NbAs (niobium arsenide) (I41md, no. 109), freestanding 0.59 nm (001) film, 4 atomic layers thick, inequivalent surfaces, Nb-terminated top covered by an ordered hydrogen overlayer at 8.3 atoms nm⁻² / r2SCAN (remark: magnetic here, unlike the bulk, perhaps spuriously) / vertical distance of hydrogen above the slab's uppermost atom 1.14 Å / closest contact distance from adsorbed hydrogen to any niobium atom 2.08 Å
Ir (iridium) (Fm-3m, no. 225), freestanding 1.11 nm (111) film, thickness: 5 atomic layers, adsorbate: H (ordered, top side only), coverage: 7.8 atoms/nm² / r2SCAN / vertical distance of hydrogen above the slab's uppermost atom 1.59 Å / closest contact distance from adsorbed hydrogen to any iridium atom 1.59 Å
NiAl (nickel monoaluminide) (Pm-3m, no. 221), freestanding 0.72 nm (100) film, 5 atomic planes, Al termination on each side, ordered H adsorption on the top surface at 6.1 atoms nm⁻² / r2SCAN / vertical distance of hydrogen above the slab's uppermost atom 1.60 Å / closest contact distance from adsorbed hydrogen to any aluminum atom 1.60 Å
Mo (molybdenum) (Im-3m, no. 229), freestanding 2.9 nm (110) film, thickness: 13 atomic layers, adsorbate: H (ordered, top side only), coverage: 7.1 atoms/nm² / r2SCAN / vertical distance of hydrogen above the slab's uppermost atom 1.06 Å / closest contact distance from adsorbed hydrogen to any molybdenum atom 1.95 Å
CoSi (cobalt monosilicide) (P213, no. 198), freestanding 1.1 nm (100) film, 20 atomic planes, top and bottom both Co/Si-terminated, each 0.87 Å from the next Co/Si layer inward as cut, ordered overlayer of 5.2 H adatoms per nm² on the upper surface / r2SCAN (remark: magnetic here, unlike the bulk, perhaps spuriously) / vertical distance of hydrogen above the slab's uppermost atom 1.12 Å / closest contact distance from adsorbed hydrogen to any silicon atom 1.66 Å / closest contact distance from adsorbed hydrogen to any cobalt atom 1.67 Å
CoAl (Pm-3m), free-standing 0.8 nm thick (110) film, 4 atomic layers, with 8.9 H atoms/nm² adsorbed in an ordered layer on the top face / PBEsol / vertical distance of hydrogen above the slab's uppermost atom 0.88 Å / closest contact distance from adsorbed hydrogen to any cobalt atom 1.71 Å